DFT results

Within transition-state theory on optB88-vdW//r2SCAN+rVV10, the reaction O-H* + GaMe3 → O-GaMe2* + CH4 (GaMe3 = trimethylgallium) on amorphous Al2O3 with 7.2 OH per nm² (1.11 nm² cell, gas at 10 Pa) (remark: not checked against measurements; one patch of a glass that a learned potential made; the slab has a lower form) is found to have a kB T² d ln k_des/dT for the gaseous product at 250 °C of 0.15 eV and a common logarithm of k_des in s⁻¹ for the volatile product at 250 °C of 11.1. Within ωB97M-V//ωB97X-D3(BJ), the gas-phase dissociative electron attachment e⁻ + AlMe2(nPr) → AlMe(nPr) + CH3⁻ (remark: not checked against measurements) is found to have a thermodynamic threshold (T = 0 K) of 3.60 eV. Si:HfO₂, tetragonal P42/nmc, 3.12% cation-site substitution with 1.56% O-site vacancies that are not charge-compensated (stress-free, one quasi-random Hf31SiO63 cell) was studied in HSE06 on r2SCAN+rVV10 geometries (remark: not checked against measurements), where its top of the occupied states relative to that of the polar Pca2_1 phase, anion-aligned equals -0.33 eV and its CBM relative to the polar Pca21 phase's CBM, anion-aligned equals -0.24 eV. Within ωB97M-V//ωB97X-D3(BJ), gaseous Pt(O2CH) (name: (formato)platinum) is found to have a weight of Pt-centered 6s orbitals in the rearranged anion's excess-electron orbital of 49 %, a weight of Pt-centered 5d orbitals in the rearranged anion's excess-electron orbital of 44 %, a weight of O-centered 2p orbitals in the rearranged anion's excess-electron orbital of 4 % and an rms radius of the added electron's orbital after rearrangement of the anion of 1.6 Å.